{"formula": "diamond cubic Si", "sg": "Fd-3m", "case": "Cl interstitial defect (Cl_i)", "xc": "HSE", "total magnetisation (charge state +1) [μ_B]": 0, "total magnetisation (charge state 0) [μ_B]": 1}